Relaxed structures from a DFT study of Bi on Si's site next to interstitial C in Si (Fd-3m)

They can include metastable forms and reference structures, such as a clean host or a free molecule. Learned potentials proposed many of the starting structures, and made any amorphous part.

A periodic cell (BiCSi255, charge +1), relaxed in r2SCAN:
257
Lattice="-10.8885 10.8885 10.8885 10.8885 -10.8885 10.8885 10.8885 10.8885 -10.8885" pbc="T T T"
Si 10.888 10.877 -10.872
Si 9.537 9.51 -9.499
Si 8.17 10.887 -8.161
Si 10.901 8.148 -8.121
Si 6.82 9.523 -6.796
Si 9.65 6.773 -6.65
Si 8.184 8.168 -5.419
Si 5.448 10.89 -5.441
Si 6.787 6.814 -4.09
Si 9.442 9.66 -4.1
Si 6.765 12.3 -4.089
Si 12.118 7.29 -3.981
C 11.999 5.526 -3.637
Si 13.772 5.303 -2.889
Si 8.145 5.448 -2.745
Si 5.429 8.175 -2.727
Si 8.103 10.969 -2.707
Si 5.414 13.642 -2.72
Si 10.728 8.441 -2.59
Si 11.798 4.55 -1.994
Si 4.076 1.361 -1.359
Si 6.797 4.085 -1.371
Si 4.077 6.803 -1.369
Si 14.921 6.835 -1.449
Si 9.433 6.889 -1.368
Si 6.76 9.567 -1.371
Si 4.062 12.268 -1.365
Si 4.072 17.696 -1.358
Si 1.358 20.415 -1.357
Bi 13.405 2.863 -0.155
Si 10.84 5.535 -0.078
Si 5.439 -0.001 -0.001
Si 2.717 2.723 -0.002
Si 8.155 2.719 -0.013
Si 5.438 5.446 -0.008
Si 2.717 8.163 -0.011
Si 8.097 8.221 0.005
Si 5.415 10.912 -0.002
Si 2.706 13.616 0.003
Si 0.002 16.332 0.011
Si 5.428 16.333 0.003
Si 2.716 19.058 0.007
Si 9.55 4.083 1.3
Si 12.252 6.809 1.321
Si 4.08 9.517 1.348
Si 4.077 -1.358 1.366
Si 1.354 1.371 1.359
Si 6.8 1.361 1.359
Si 17.702 1.359 1.358
Si 4.079 4.085 1.353
Si 15.06 4.165 1.437
Si 1.357 6.804 1.35
Si 6.792 6.806 1.358
Si 9.516 9.538 1.356
Si 1.36 12.239 1.359
Si 6.804 12.251 1.352
Si -1.354 14.976 1.381
Si 4.079 14.963 1.361
Si 1.36 17.696 1.373
Si 12.158 1.218 1.487
Si 5.428 -2.72 2.737
Si 10.885 -2.729 2.727
Si 16.347 -2.728 2.735
Si 2.728 0.026 2.715
Si 8.157 0 2.721
Si -0.004 2.739 2.715
Si 5.447 2.733 2.713
Si 10.862 2.72 2.729
Si 16.358 2.717 2.739
Si 2.719 5.446 2.71
Si 8.189 5.444 2.686
Si 13.606 5.47 2.726
Si -0.008 8.161 2.709
Si 5.438 8.162 2.719
Si 10.888 8.164 2.697
Si 2.72 10.866 2.708
Si 8.162 10.893 2.721
Si -0.005 13.591 2.72
Si 5.447 13.602 2.716
Si 2.719 16.324 2.72
Si 13.628 -0.052 2.767
Si -2.654 16.335 2.805
Si 9.528 -4.086 4.088
Si 14.966 -4.08 4.085
Si 6.798 -1.357 4.089
Si 12.244 -1.387 4.109
Si 1.353 -1.314 4.073
Si -1.371 1.389 4.071
Si 4.085 1.383 4.08
Si 9.502 1.368 4.093
Si 14.973 1.361 4.086
Si -4.078 4.096 4.087
Si 1.357 4.095 4.077
Si 6.819 4.092 4.062
Si 12.249 4.08 4.069
Si -1.375 6.807 4.068
Si 4.079 6.799 4.073
Si 9.537 6.798 4.064
Si 1.356 9.513 4.071
Si 6.815 9.511 4.074
Si 12.247 9.525 4.065
Si -1.374 12.231 4.072
Si 4.107 12.201 4.059
Si 1.398 14.921 4.067
Si 4.077 17.667 4.094
Si 2.752 -2.657 5.414
Si 8.17 -2.714 5.441
Si -0.006 0.048 5.437
Si 5.451 0.028 5.439
Si 10.885 0.009 5.438
Si -2.724 2.742 5.449
Si 2.725 2.744 5.439
Si 8.154 2.733 5.449
Si 13.607 2.725 5.44
Si 10.889 5.439 5.433
Si -0.008 5.452 5.437
Si 5.456 5.45 5.428
Si 16.321 5.453 5.436
Si -2.733 8.165 5.435
Si 2.716 8.15 5.431
Si 8.179 8.155 5.433
Si 13.594 8.171 5.445
Si -0.007 10.87 5.43
Si 5.46 10.859 5.439
Si 10.892 10.883 5.434
Si -2.831 13.543 5.378
Si 2.752 13.549 5.409
Si 10.887 -5.441 5.455
Si 13.605 -2.737 5.462
Si 0.106 16.1 5.623
Si 4.224 14.847 6.706
Si 6.816 -4.082 6.797
Si 12.246 -4.09 6.819
Si 9.527 -1.35 6.803
Si 14.962 -1.354 6.802
Si 4.096 -1.313 6.815
Si 1.358 1.397 6.801
Si 6.803 1.379 6.814
Si 12.243 1.368 6.801
Si -1.365 4.099 6.805
Si 4.095 4.097 6.798
Si 9.527 4.087 6.801
Si 14.953 4.103 6.799
Si -4.095 6.81 6.8
Si 1.359 6.805 6.806
Si 6.815 6.803 6.799
Si 12.241 6.801 6.8
Si -1.367 9.519 6.8
Si 4.088 9.495 6.786
Si 9.545 9.509 6.796
Si -4.122 12.21 6.809
Si 1.367 12.223 6.783
Si 6.86 12.202 6.779
Si -1.521 14.859 6.753
Si 5.455 -2.703 8.141
Si 2.724 10.848 8.14
Si -0.114 13.524 8.072
Si 5.531 13.549 8.147
Si 13.607 -5.454 8.168
Si 8.17 -5.446 8.16
Si 10.886 -2.716 8.162
Si 2.72 0.047 8.164
Si 8.169 0.015 8.163
Si 13.603 0.008 8.162
Si -0.005 2.746 8.166
Si 5.448 2.744 8.171
Si 10.886 2.729 8.165
Si 8.174 5.448 8.167
Si -2.733 5.453 8.163
Si 2.737 5.453 8.166
Si 13.598 5.452 8.167
Si -5.458 8.164 8.164
Si -0.006 8.163 8.167
Si 5.455 8.157 8.167
Si 10.894 8.159 8.168
Si -2.731 10.87 8.166
Si 8.194 10.857 8.169
Si -5.454 13.605 8.162
Si 4.176 12.144 9.443
Si 6.811 -6.809 9.52
Si 12.245 -6.811 9.525
Si 9.526 -4.079 9.518
Si 12.247 -1.357 9.522
Si 6.808 -1.348 9.516
Si -1.374 1.399 9.532
Si 4.087 1.389 9.53
Si 9.529 1.372 9.531
Si -4.096 4.098 9.526
Si 1.364 4.098 9.519
Si 6.815 4.094 9.535
Si 12.243 4.089 9.53
Si -1.373 6.807 9.529
Si 4.105 6.802 9.541
Si 9.537 6.8 9.534
Si -4.097 9.518 9.528
Si 1.363 9.514 9.531
Si 6.831 9.5 9.534
Si 9.531 12.237 9.532
Si 1.359 -1.237 9.589
Si -1.375 12.217 9.552
Si 5.425 -5.417 10.832
Si 8.171 -8.167 10.887
Si 10.885 -5.442 10.877
Si 2.7 -2.702 10.854
Si 8.169 -2.711 10.871
Si 5.443 0.009 10.875
Si 10.887 0.001 10.882
Si -0.024 0.074 10.937
Si -2.734 2.746 10.892
Si 2.715 2.741 10.883
Si 8.17 2.732 10.898
Si 5.474 5.45 10.918
Si 0.002 5.453 10.88
Si -2.752 8.149 10.892
Si 8.186 8.15 10.907
Si 2.73 8.157 10.891
Si -0.029 10.833 10.904
Si 5.475 10.854 10.897
Si 9.524 -6.796 12.24
Si 6.791 -4.064 12.212
Si 4.08 -1.357 12.226
Si 9.526 -1.361 12.237
Si 6.802 1.364 12.243
Si -1.354 4.095 12.241
Si 4.074 4.094 12.241
Si 1.359 6.806 12.25
Si 1.364 1.404 12.274
Si -4.106 6.797 12.26
Si 6.853 6.797 12.301
Si -1.394 9.493 12.259
Si 4.093 9.51 12.254
Si 8.147 -5.437 13.586
Si 5.433 -2.719 13.592
Si 2.719 0.002 13.598
Si 8.158 -0.01 13.595
Si 0 2.749 13.623
Si 5.423 2.723 13.586
Si 2.719 5.449 13.611
Si -2.71 5.45 13.598
Si -4.052 4.069 14.94
Si 6.771 4.085 14.943
Si 4.072 -4.061 14.974
Si 6.795 -1.365 14.96
Si -1.35 1.36 14.961
Si 4.08 1.358 14.965
Si 1.361 4.097 14.983
Si 5.417 -0.025 16.327
Si -2.703 2.713 16.32
Si 2.718 2.719 16.328
Si -5.391 5.434 16.297
Si 5.433 5.444 16.327
Si 4.061 -1.369 17.697
Si 1.359 1.356 17.688
Si -1.359 4.075 17.694
Si 4.077 4.079 17.689
Si 2.715 0.001 19.058
Si 0 2.711 19.056

A periodic cell (BiCSi255, charge +1), relaxed in HSE06:
257
Lattice="-10.8781 10.8781 10.8781 10.8781 -10.8781 10.8781 10.8781 10.8781 -10.8781" pbc="T T T"
Si 10.909 8.203 -8.162
Si 9.502 12.226 -6.797
Si 6.795 14.952 -6.796
Si 9.637 6.947 -6.65
Si 6.922 9.605 -6.567
Si 10.904 5.432 -5.395
Si 8.154 13.597 -5.433
Si 5.41 5.373 -5.262
Si 8.226 8.186 -5.26
Si 5.425 10.926 -5.337
Si 9.513 4.085 -4.056
Si 14.953 4.108 -4.109
Si 4.086 14.946 -4.088
Si 4.034 4.018 -3.972
Si 6.81 6.788 -4
Si 12.258 6.809 -4.049
Si 4.075 9.522 -4.021
Si 9.58 9.563 -3.971
Si 6.811 12.276 -4.022
Si 5.439 2.683 -2.664
Si 10.88 2.717 -2.715
Si 2.692 5.434 -2.667
Si 8.171 5.426 -2.666
Si 13.61 5.437 -2.706
Si 5.437 8.16 -2.672
Si 10.915 8.158 -2.663
Si 2.708 10.889 -2.687
Si 8.164 10.905 -2.667
Si 5.435 13.622 -2.686
Si 9.519 1.358 -1.354
Si 12.239 4.078 -1.354
Si 17.673 4.074 -1.366
Si 4.077 17.674 -1.363
Si 4.07 1.332 -1.327
Si 1.337 4.069 -1.329
Si 6.797 4.065 -1.326
Si 4.071 6.793 -1.329
Si 9.532 6.8 -1.326
Si 1.35 9.518 -1.34
Si 6.804 9.526 -1.329
Si 4.079 12.247 -1.34
Si 5.442 -0.017 0.016
Si 2.711 2.711 0.014
Si 8.166 2.707 0.016
Si 13.605 2.712 -0.009
Si 19.028 2.707 -0.001
Si -0.019 5.435 0.018
Si 5.437 5.433 0.02
Si 10.89 5.431 0.016
Si 16.32 5.432 0
Si 2.711 8.16 0.018
Si 8.164 8.16 0.02
Si 5.437 10.886 0.018
Si 2.715 13.61 0.007
Si 2.716 19.038 -0.007
Si 17.651 1.348 1.349
Si 20.378 -1.362 1.36
Si 6.802 1.348 1.368
Si 12.302 1.295 1.354
Si 1.348 1.351 1.363
Si 9.547 4.05 1.368
Si 4.074 4.071 1.369
Si 14.96 4.07 1.356
Si 1.349 6.795 1.367
Si 6.807 6.79 1.37
Si 12.249 6.794 1.368
Si 4.075 9.522 1.368
Si 9.526 9.523 1.369
Si 6.802 12.248 1.367
Si 1.347 12.251 1.358
Si 4.079 14.967 1.362
Si 1.359 17.682 1.36
Si 5.441 -2.718 2.716
Si 10.884 -2.72 2.721
Si 13.705 -0.109 2.683
Si 2.728 0.008 2.715
Si 8.168 -0.01 2.72
Si 19.007 -0.014 2.718
Si -0.015 2.708 2.72
Si 5.445 2.716 2.72
Si 10.924 2.672 2.708
Si 16.318 2.712 2.721
Si 2.711 5.434 2.72
Si 8.177 5.42 2.717
Si 13.607 5.429 2.72
Si -0.011 8.159 2.72
Si 5.44 8.157 2.719
Si 10.881 8.152 2.72
Si 2.709 10.888 2.719
Si 8.163 10.886 2.72
Si -0.017 13.615 2.726
Si 5.438 13.608 2.72
Si 2.721 16.329 2.719
Si 16.351 -2.754 3.327
Si 4.079 -4.064 4.076
Si 9.523 -4.076 4.082
Si 6.804 -1.368 4.075
Si 12.271 -1.38 4.071
Si 1.38 -1.333 4.092
Si 9.539 1.343 4.071
Si 14.977 1.325 4.07
Si 4.085 1.359 4.074
Si 1.347 4.07 4.071
Si 6.808 4.072 4.072
Si 12.254 4.057 4.071
Si -1.378 6.796 4.068
Si 4.075 6.797 4.071
Si 9.525 6.789 4.072
Si 1.349 9.524 4.07
Si 6.8 9.522 4.071
Si 12.238 9.512 4.074
Si -1.378 12.241 4.072
Si 4.073 12.248 4.07
Si 1.356 14.975 4.072
Si -4.229 14.839 4.228
Si 14.867 -4.2 4.312
Si 5.441 -5.419 5.424
Si 10.878 -5.435 5.445
Si 2.723 -2.714 5.446
Si 8.161 -2.722 5.44
Si 5.439 -0.012 5.425
Si 10.902 -0.015 5.43
Si 2.714 2.712 5.424
Si 8.171 2.706 5.421
Si 13.612 2.694 5.43
Si -5.437 5.436 5.44
Si -0.02 5.433 5.417
Si 5.44 5.435 5.422
Si 10.892 5.426 5.421
Si -2.74 8.156 5.424
Si 2.712 8.162 5.422
Si 8.162 8.157 5.421
Si -5.445 10.875 5.446
Si -0.012 10.885 5.427
Si 5.436 10.885 5.422
Si 2.713 13.609 5.427
Si 13.547 -2.705 5.542
Si -0.001 0.007 5.45
Si -2.714 13.572 5.483
Si 9.517 -6.797 6.799
Si 6.8 -4.077 6.801
Si 4.083 -1.356 6.804
Si 9.529 -1.367 6.791
Si 6.805 1.342 6.77
Si 1.362 1.367 6.803
Si 12.245 1.352 6.797
Si -1.362 4.08 6.799
Si 4.075 4.072 6.768
Si 9.527 4.07 6.776
Si -4.082 6.797 6.8
Si 1.332 6.8 6.757
Si 6.795 6.803 6.775
Si 12.256 6.792 6.77
Si -6.803 9.514 6.804
Si -1.39 9.522 6.768
Si 4.071 9.526 6.776
Si 9.525 9.522 6.768
Si -4.09 12.218 6.829
Si 1.349 12.248 6.779
Si 6.797 12.265 6.757
Si 12.198 -4.092 6.857
Si 8.159 -0.01 8.141
Si 5.433 2.695 8.112
Si 10.879 2.718 8.148
Si 2.685 5.428 8.094
Si 8.162 5.435 8.115
Si 13.607 5.438 8.14
Si -0.039 8.155 8.105
Si 5.433 8.164 8.128
Si 10.903 8.164 8.111
Si 2.708 10.889 8.126
Si 8.169 10.912 8.094
Si 5.442 13.635 8.106
Si 10.873 -8.158 8.162
Si 8.156 -5.44 8.161
Si 5.44 -2.719 8.161
Si 10.852 -2.716 8.193
Si 2.721 0.004 8.163
Si -0.001 2.724 8.163
Si -2.72 5.44 8.161
Si -5.44 8.157 8.161
Si -8.163 10.876 8.162
Si -2.718 10.865 8.172
Si 6.801 4.051 9.443
Si 4.019 6.795 9.434
Si 9.547 6.796 9.442
Si 1.299 9.53 9.437
Si 6.802 9.578 9.434
Si 4.067 12.297 9.437
Si 4.088 -4.079 9.526
Si 9.5 -4.084 9.538
Si 6.801 -1.358 9.515
Si 9.521 1.346 9.497
Si -1.351 1.382 9.549
Si 4.083 1.369 9.514
Si -4.076 4.097 9.537
Si 1.362 4.089 9.509
Si 12.251 4.076 9.497
Si -1.356 6.802 9.512
Si -4.08 9.509 9.526
Si 12.228 9.514 9.513
Si 9.508 12.235 9.509
Si 1.387 -1.351 9.551
Si 5.371 5.371 10.736
Si 8.228 8.227 10.735
Si 8.131 2.698 10.833
Si 10.9 5.466 10.833
Si 2.635 8.164 10.766
Si 5.432 10.961 10.766
Si 2.736 -2.723 10.894
Si 8.145 -2.719 10.886
Si 0.008 0.008 10.892
Si 5.437 0.003 10.871
Si 10.866 0.004 10.886
Si -2.716 2.738 10.896
Si 2.722 2.733 10.875
Si 0.011 5.447 10.877
Si -5.44 5.452 10.886
Si -2.713 8.156 10.878
Si 0.006 10.87 10.869
Si 10.865 10.875 10.875
Si 6.483 7.117 11.761
Si 4.114 9.482 11.977
Si 9.565 4.032 12.118
Si 9.501 -6.81 12.242
Si 6.791 -4.083 12.239
Si 4.087 -1.357 12.242
Si 9.508 -1.36 12.24
Si 1.368 1.372 12.241
Si 6.793 1.36 12.238
Si -1.35 4.096 12.242
Si 4.081 4.098 12.239
Si -4.076 6.806 12.239
Si 1.369 6.824 12.227
Si -6.802 9.51 12.241
Si -1.351 9.515 12.234
C 5.343 8.256 12.484
Si 8.146 -5.446 13.595
Si 5.437 -2.722 13.595
Si 2.711 -0.009 13.594
Si 8.146 -0.002 13.597
Si 0.011 2.734 13.598
Si 5.395 2.688 13.594
Si -2.714 5.452 13.595
Si 2.732 5.468 13.596
Bi 7.963 5.635 13.555
Si -1.351 1.372 14.95
Si -4.078 4.097 14.946
Si 4.087 -4.085 14.953
Si 6.783 -1.36 14.954
Si 4.052 1.339 14.97
Si 1.371 4.096 14.959
Si 2.732 -2.72 16.303
Si 0.007 0.005 16.302
Si -2.714 2.739 16.295
Si 2.712 2.72 16.328
Si 1.352 1.357 17.681

A periodic cell (BiCSi255, charge +1), relaxed in DD-r2SCAN (8.5% exact exchange):
257
Lattice="-10.8755 10.8755 10.8755 10.8755 -10.8755 10.8755 10.8755 10.8755 -10.8755" pbc="T T T"
Si 10.905 8.202 -8.16
Si 9.498 12.225 -6.795
Si 9.634 6.948 -6.647
Si 6.915 9.603 -6.567
Si 10.9 5.433 -5.394
Si 8.151 13.596 -5.432
Si 5.407 5.373 -5.26
Si 8.221 8.186 -5.26
Si 5.422 10.925 -5.335
Si 9.509 4.085 -4.055
Si 14.948 4.109 -4.108
Si 4.032 4.019 -3.971
Si 6.807 6.787 -3.999
Si 12.253 6.809 -4.048
Si 4.073 9.521 -4.019
Si 9.575 9.562 -3.971
Si 6.808 12.275 -4.021
Si 5.436 2.684 -2.663
Si 10.876 2.718 -2.714
Si 2.69 5.433 -2.666
Si 8.168 5.426 -2.665
Si 13.606 5.437 -2.706
Si 5.434 8.16 -2.671
Si 10.91 8.158 -2.663
Si 2.706 10.888 -2.686
Si 8.16 10.904 -2.666
Si 5.432 13.621 -2.685
Si 9.515 1.36 -1.354
Si 12.234 4.078 -1.354
Si 17.667 4.075 -1.365
Si 4.074 17.672 -1.363
Si 4.067 1.333 -1.327
Si 1.335 4.07 -1.329
Si 6.794 4.065 -1.326
Si 4.069 6.793 -1.329
Si 9.529 6.8 -1.326
Si 1.348 9.517 -1.339
Si 6.801 9.525 -1.329
Si 4.076 12.245 -1.339
Si 5.439 -0.015 0.016
Si 2.709 2.712 0.014
Si 8.163 2.708 0.016
Si 13.6 2.713 -0.01
Si 19.021 2.708 -0.001
Si 5.434 5.433 0.02
Si 10.886 5.431 0.016
Si 16.314 5.432 0
Si 2.709 8.16 0.018
Si 8.161 8.16 0.02
Si 5.434 10.885 0.018
Si 2.713 13.608 0.007
Si 2.713 19.035 -0.007
Si 17.646 1.349 1.349
Si 20.37 -1.36 1.36
Si 6.799 1.349 1.368
Si 12.297 1.297 1.353
Si 1.346 1.352 1.363
Si 4.071 4.072 1.369
Si 9.543 4.051 1.368
Si 14.955 4.07 1.356
Si 1.347 6.795 1.367
Si 6.804 6.79 1.369
Si 12.244 6.794 1.368
Si 4.073 9.521 1.367
Si 9.522 9.523 1.369
Si 1.346 12.248 1.357
Si 6.799 12.247 1.367
Si 4.076 14.965 1.362
Si 1.357 17.679 1.36
Si 5.438 -2.716 2.716
Si 10.881 -2.718 2.72
Si 13.7 -0.106 2.681
Si 2.726 0.01 2.715
Si 8.164 -0.009 2.719
Si 19.001 -0.013 2.718
Si -0.017 2.709 2.719
Si 5.442 2.717 2.719
Si 10.92 2.674 2.708
Si 16.312 2.713 2.72
Si 2.709 5.434 2.72
Si 8.173 5.421 2.716
Si 13.602 5.43 2.719
Si -0.013 8.158 2.719
Si 5.438 8.156 2.719
Si 10.877 8.152 2.719
Si 2.707 10.886 2.718
Si 8.16 10.885 2.72
Si -0.017 13.611 2.725
Si 5.435 13.607 2.719
Si 2.718 16.327 2.718
Si 16.344 -2.75 3.326
Si 4.077 -4.062 4.075
Si 9.519 -4.073 4.081
Si 6.801 -1.366 4.074
Si 12.267 -1.378 4.07
Si 1.378 -1.331 4.091
Si 9.536 1.344 4.07
Si 14.972 1.327 4.07
Si 4.083 1.36 4.073
Si 1.345 4.071 4.071
Si 6.805 4.073 4.071
Si 12.25 4.058 4.07
Si 17.667 4.075 4.081
Si -1.379 6.796 4.067
Si 4.072 6.797 4.07
Si 9.521 6.789 4.071
Si 1.347 9.523 4.069
Si 6.797 9.522 4.07
Si 12.234 9.511 4.073
Si -1.379 12.24 4.072
Si 4.071 12.247 4.069
Si 1.354 14.973 4.072
Si -4.23 14.836 4.229
Si 14.866 -4.196 4.309
Si 5.438 -5.417 5.423
Si 10.874 -5.432 5.444
Si 2.721 -2.712 5.445
Si 8.158 -2.72 5.438
Si -0.002 0.009 5.449
Si 5.437 -0.011 5.424
Si 10.898 -0.013 5.429
Si 2.712 2.713 5.422
Si 8.168 2.706 5.42
Si 13.607 2.696 5.429
Si -5.437 5.436 5.438
Si -0.022 5.433 5.415
Si 5.438 5.435 5.42
Si 10.887 5.426 5.42
Si -2.741 8.155 5.422
Si 2.709 8.161 5.42
Si 8.159 8.156 5.42
Si -5.445 10.873 5.445
Si -0.013 10.883 5.426
Si 5.433 10.884 5.42
Si 2.71 13.607 5.426
Si 13.544 -2.703 5.541
Si -2.715 13.569 5.482
Si 9.513 -6.794 6.798
Si 6.797 -4.075 6.799
Si 4.081 -1.354 6.802
Si 9.525 -1.365 6.789
Si 6.802 1.343 6.769
Si 1.36 1.369 6.802
Si 12.241 1.353 6.796
Si -1.363 4.081 6.798
Si 4.072 4.072 6.767
Si 9.523 4.071 6.774
Si 14.959 4.069 6.789
Si -4.083 6.797 6.799
Si 1.33 6.8 6.755
Si 6.792 6.802 6.773
Si 12.251 6.792 6.769
Si -6.803 9.513 6.802
Si -1.391 9.521 6.767
Si 4.068 9.526 6.773
Si 9.522 9.522 6.767
Si -4.091 12.216 6.828
Si 1.347 12.247 6.777
Si 6.794 12.263 6.755
Si 12.194 -4.089 6.855
Si 8.156 -0.009 8.138
Si 5.431 2.696 8.11
Si 10.875 2.718 8.146
Si 2.683 5.428 8.092
Si 8.158 5.436 8.114
Si 13.603 5.438 8.138
Si -0.04 8.155 8.104
Si 5.43 8.164 8.124
Si 10.898 8.163 8.11
Si 2.706 10.888 8.123
Si 8.166 10.911 8.092
Si 5.439 13.633 8.104
Si 10.869 -8.154 8.161
Si 8.153 -5.437 8.159
Si 5.437 -2.717 8.159
Si 10.849 -2.714 8.19
Si 2.719 0.006 8.161
Si -0.003 2.725 8.161
Si -2.72 5.441 8.159
Si -5.44 8.156 8.159
Si -8.163 10.875 8.161
Si -2.719 10.863 8.17
Si 6.798 4.052 9.442
Si 4.016 6.795 9.43
Si 9.542 6.796 9.442
Si 1.298 9.53 9.435
Si 6.799 9.578 9.43
Si 4.064 12.295 9.435
Si 4.086 -4.077 9.524
Si 9.496 -4.081 9.535
Si 6.797 -1.356 9.513
Si 1.385 -1.349 9.549
Si 9.517 1.346 9.494
Si -1.352 1.384 9.547
Si 4.081 1.37 9.512
Si -4.076 4.097 9.535
Si 1.36 4.09 9.507
Si 12.248 4.077 9.494
Si -1.357 6.802 9.51
Si -4.08 9.508 9.524
Si 12.223 9.513 9.511
Si 9.504 12.234 9.507
Si 5.367 5.374 10.734
Si 8.221 8.227 10.734
Si 8.129 2.698 10.83
Si 10.896 5.465 10.83
Si 2.634 8.164 10.763
Si 5.43 10.96 10.763
Si 10.855 -5.44 10.894
Si 2.734 -2.721 10.891
Si 8.142 -2.717 10.883
Si 0.007 0.01 10.89
Si 5.434 0.005 10.869
Si 10.861 0.005 10.883
Si -2.717 2.739 10.894
Si 2.72 2.734 10.873
Si 0.01 5.448 10.875
Si -5.44 5.452 10.883
Si -2.714 8.155 10.876
Si 0.005 10.869 10.866
Si 10.861 10.874 10.872
Si 6.479 7.116 11.763
Si 4.111 9.482 11.974
Si 9.565 4.029 12.113
Si 9.497 -6.806 12.24
Si 6.788 -4.081 12.236
Si 4.085 -1.355 12.239
Si 9.504 -1.358 12.237
Si 1.366 1.373 12.239
Si 6.79 1.361 12.235
Si -1.351 4.097 12.24
Si 4.079 4.1 12.235
Si -4.076 6.806 12.236
Si 1.369 6.824 12.224
Si -6.802 9.509 12.239
Si -1.352 9.515 12.232
C 5.339 8.255 12.48
Si 8.142 -5.443 13.592
Si 5.434 -2.72 13.591
Si 2.709 -0.007 13.59
Si 8.142 0 13.594
Si 0.009 2.735 13.595
Si 5.392 2.689 13.591
Si -2.715 5.452 13.592
Si 2.731 5.469 13.594
Bi 7.963 5.631 13.55
Si 4.084 -4.082 14.95
Si -1.352 1.373 14.946
Si -4.078 4.097 14.942
Si 6.78 -1.358 14.95
Si 4.05 1.34 14.966
Si 1.369 4.096 14.956
Si 2.729 -2.718 16.3
Si 0.005 0.006 16.298
Si -2.715 2.74 16.291
Si 2.71 2.72 16.325
Si 1.35 1.358 17.677
